Task: estimate the r2SCAN+D3(BJ) result for a sheet of In2Ga2Se3Te (Pm) (2 layers).
Answer: mean nearest-neighbour distance 2.581 Å, z_max − z_min of the atomic positions 13.68 Å and average interlayer spacing 8.239 Å

Task: estimate the r²SCAN result for the (100) surface of PdAu2Al6 (Immm) (6.3 Å film).
Answer: mean nearest-neighbour distance 2.543 Å, film thickness measured between the outermost atomic centers 4.210 Å and smallest interatomic separation 2.508 Å

Q: What does GGA-PBEsol give for the (10-10) surface of La2RuCo3 (P63/mmc) (8.9 Å film)?
A: The mean nearest-neighbour distance is 2.551 Å, the film thickness measured between the outermost atomic centers is 7.946 Å and the smallest interatomic separation is 2.328 Å.

Task: estimate the GGA-PBEsol result for the (110) surface of MnCo3Ga4 (P4/mmm) (7.9 Å film).
Answer: mean nearest-neighbour distance 2.432 Å, film thickness measured between the outermost atomic centers 6.381 Å and smallest interatomic separation 2.376 Å

Q: What does GGA-PBEsol give for a (110)-cut slab of InSb (about 8 Å thick, with N for the outermost Sb)?
A: The mean nearest-neighbour distance is 2.660 Å, the z_max − z_min of the atomic positions is 7.090 Å and the nearest-neighbour separation between a substitutional atom and the host film is 2.326 Å.

Q: What does HSE give for the (11-20) surface of Ca2NCl (P63/mmc) (7.2 Å film)?
A: The mean nearest-neighbour distance is 2.399 Å, the film thickness measured between the outermost atomic centers is 6.337 Å and the smallest interatomic separation is 2.221 Å.

Q: What does GGA-PBEsol give for a (100)-cut slab of La5Ir2Zn5 (about 12 Å thick (on the ordered crystal's own axes), with Sm for the outermost La)?
A: The mean nearest-neighbour distance is 2.686 Å and the z_max − z_min of the atomic positions is 10.52 Å.

Task: estimate the r²SCAN result for the (10-11) facet of Ta2Mo5 (R-3m, #166) (3.8 Å film).
Answer: mean nearest-neighbour distance 2.498 Å, film thickness measured between the outermost atomic centers 2.587 Å and smallest interatomic separation 2.395 Å

Task: estimate the r²SCAN result for the (110) surface of CoNiGe (Pmc21) (10.0 Å film).
Answer: mean nearest-neighbour distance 2.353 Å, film thickness measured between the outermost atomic centers 9.227 Å and smallest interatomic separation 2.273 Å

Task: estimate the r²SCAN result for the (11-20) facet of Ru3CuAl2 (P-3m1, #164) (4.2 Å film).
Answer: mean nearest-neighbour distance 2.527 Å, film thickness measured between the outermost atomic centers 2.417 Å and smallest interatomic separation 2.506 Å

Q: What does r²SCAN give for the (100) facet of LaZnAl (Pnma, #62) (11.5 Å film)?
A: The mean nearest-neighbour distance is 2.774 Å, the film thickness measured between the outermost atomic centers is 10.49 Å and the smallest interatomic separation is 2.618 Å.

Task: estimate the r²SCAN result for the (100) facet of CuIn5 (I4/mcm, #140) (7.0 Å film).
Answer: mean nearest-neighbour distance 2.823 Å, film thickness measured between the outermost atomic centers 5.360 Å and smallest interatomic separation 2.752 Å

Q: What does GGA-PBEsol give for a (11-20)-cut slab of TiZnGa (about 8 Å thick, with Pb for the outermost Ga)?
A: The mean nearest-neighbour distance is 2.586 Å, the z_max − z_min of the atomic positions is 7.324 Å and the nearest-neighbour separation between a substitutional atom and the host film is 2.678 Å.

Task: estimate the r²SCAN result for the (100) facet of CoPTe (Pmn2_1, #31) (3.6 Å film).
Answer: mean nearest-neighbour distance 2.197 Å, film thickness measured between the outermost atomic centers 2.837 Å and smallest interatomic separation 2.073 Å

Task: estimate the r²SCAN result for the (100) surface of In3Ga2As2Sb3 (I-4m2) (4.4 Å film).
Answer: mean nearest-neighbour distance 2.605 Å, film thickness measured between the outermost atomic centers 3.496 Å and smallest interatomic separation 2.390 Å

Q: What does GGA-PBEsol give for a (100) film of Mg3Pt7 (about 14 Å thick ({110} on the underlying cubic axes), with Cd for the outermost Mg)?
A: The mean nearest-neighbour distance is 2.696 Å, the z_max − z_min of the atomic positions is 12.85 Å and the nearest-neighbour separation between a substitutional atom and the host film is 2.789 Å.

Q: What does r²SCAN give for the (110) surface of Nb3Rh (Fm-3m) (6.8 Å film)?
A: The mean nearest-neighbour distance is 2.720 Å, the film thickness measured between the outermost atomic centers is 4.561 Å and the smallest interatomic separation is 2.679 Å.

Q: What does HSE06+D3 give for a nanosheet of Bi2Te3 (R3m, #160) (3 layers)?
A: The mean nearest-neighbour distance is 3.083 Å, the z_max − z_min of the atomic positions is 28.93 Å and the average interlayer spacing is 10.69 Å.

Q: What does HSE give for the (11-20) facet of Al4PAs3 (P3m1, #156) (7.9 Å film)?
A: The mean nearest-neighbour distance is 2.387 Å, the film thickness measured between the outermost atomic centers is 6.472 Å and the smallest interatomic separation is 2.297 Å.

Q: What does HSE give for the (11-20) facet of SrMg2P2 (P-3m1, #164) (12.8 Å film)?
A: The mean nearest-neighbour distance is 2.655 Å, the film thickness measured between the outermost atomic centers is 10.73 Å and the smallest interatomic separation is 2.520 Å.

Q: What does HSE give for the (100) facet of CsPb2F5 (I4/mmm, #139) (11.8 Å film)?
A: The mean nearest-neighbour distance is 2.421 Å.

Q: What does r²SCAN give for the (010) facet of Y2IrNi (P2_1/m, #11) (4.1 Å film)?
A: The mean nearest-neighbour distance is 2.532 Å, the film thickness measured between the outermost atomic centers is 2.021 Å and the smallest interatomic separation is 2.413 Å.

Q: What does HSE give for the (11-20) facet of Cd3HgZnS5 (R3m, #160) (8.1 Å film)?
A: The mean nearest-neighbour distance is 2.428 Å, the film thickness measured between the outermost atomic centers is 6.720 Å and the smallest interatomic separation is 2.269 Å.

Task: estimate the GGA-PBEsol result for a (100)-cut slab of Sc4TiAs5 (about 8 Å thick ({310} on the underlying cubic axes), with Hf for the outermost Sc).
Answer: mean nearest-neighbour distance 2.566 Å, z_max − z_min of the atomic positions 8.016 Å and nearest-neighbour separation between a substitutional atom and the host film 2.510 Å

Q: What does r²SCAN give for the (10-10) facet of CeSn (P6_3/mmc, #194) (3.8 Å film)?
A: The mean nearest-neighbour distance is 3.051 Å, the film thickness measured between the outermost atomic centers is 1.472 Å and the smallest interatomic separation is 3.051 Å.

Task: estimate the GGA-PBEsol result for a (100)-cut slab of Ti2NbC (about 10 Å thick (on the ordered crystal's own axes), with Al for the outermost Ti).
Answer: mean nearest-neighbour distance 2.207 Å, z_max − z_min of the atomic positions 8.322 Å and nearest-neighbour separation between a substitutional atom and the host film 2.031 Å

Q: What does GGA-PBEsol give for the (10-11) facet of SrRu2O6 (P6_3/mcm, #193) (8.3 Å film)?
A: The mean nearest-neighbour distance is 1.902 Å, the film thickness measured between the outermost atomic centers is 8.884 Å and the smallest interatomic separation is 1.715 Å.

Q: What does HSE give for the (100) facet of Ga5N2P2As (Imm2, #44) (3.6 Å film)?
A: The mean nearest-neighbour distance is 2.083 Å, the film thickness measured between the outermost atomic centers is 7.067 Å and the smallest interatomic separation is 1.844 Å.

Task: estimate the r²SCAN result for the (110) facet of V3CoNi2 (P4/mmm, #123) (5.3 Å film).
Answer: mean nearest-neighbour distance 2.429 Å, film thickness measured between the outermost atomic centers 3.611 Å and smallest interatomic separation 2.398 Å

Q: What does r²SCAN give for the (101) facet of Ta2WSi2 (P4/mbm, #127) (12.4 Å film)?
A: The mean nearest-neighbour distance is 2.482 Å, the film thickness measured between the outermost atomic centers is 11.86 Å and the smallest interatomic separation is 2.369 Å.

Task: estimate the HSE result for the (100) surface of Tl5Br4I (C2/m) (13.5 Å film).
Answer: mean nearest-neighbour distance 3.186 Å, film thickness measured between the outermost atomic centers 12.20 Å and smallest interatomic separation 3.061 Å

Task: estimate the r²SCAN result for the (110) surface of MgLa2Y (P4mm) (10.4 Å film).
Answer: mean nearest-neighbour distance 3.335 Å, film thickness measured between the outermost atomic centers 8.121 Å and smallest interatomic separation 3.184 Å